{"formula": "cubic Cr3SrO4", "sg": "Pm-3n", "xc": "DFT (r2SCAN)", "average volume per atom [Å3/atom]": 12}